{"formula": "uncovered W(110) vs. NH2/NH-terminated amorphous Si3N4 (4.3 and 4.3 per nm² respectively)", "case": "initial uptake of tetrakis(dimethylamido)molybdenum after the inhibitor acetic acid (100 Pa; a layer with a one-molecule gap in each cell wherever it stays), precursor at 10 Pa", "xc": "transition-state theory on optB88-vdW//r²SCAN+rVV10 (no better than guessing on published processes)", "remark": "r2SCAN+rVV10 missed its lab check on sticking probabilities; first steps on ideal surfaces, not a film's selectivity; one patch of a glass that a learned potential made; the reference surface relaxed to a lower form; the slab has a lower form; this approach missed its lab check on selectivity; uptake on Si3N4 may be too low; uptake on W(110) is rough", "log10 of the uptake rate on W(110) over that on Si3N4 (150 °C)": -12.2, "log10 of the uptake rate on W(110) over that on Si3N4 (250 °C)": -10.1, "log10 of the uptake rate on W(110) over that on Si3N4 (350 °C)": -8.6}